Computed values

We ran DD-RSH-CAM on interstitial Ag in InAlP2 in P-4m2 and found that its nearest-neighbour Ag–P distance, charge state +1 is 2.58 Å and its nearest-neighbour Ag–P distance, charge state -1 is 2.34 Å.